Calculated properties

We ran WC on MgCd3S4 (P-43m) (remark: doubtful: it includes the strain energy of another functional's geometry) and found that its enthalpy of mixing ΔH_mix from the F-43m end members MgS and CdS is 0.609 meV atom⁻¹.